{"compound": "ordered Hf₀.₅Ti₁.₅Mn", "space_group": "P4/mmm", "method": "hybrid DFT (HSE06)", "remark": "doubtful: it includes the strain energy of another functional's geometry", "formation energy per atom [eV/atom]": 0.37}
{"compound": "ZrSnSe₄", "system": "2D form", "method": "DFT (LDA)", "theoretical maximum bandgap in the neighbourhood of the Fermi energy [eV]": 0.776, "theoretical HOMO-LUMO gap [eV]": 0.776}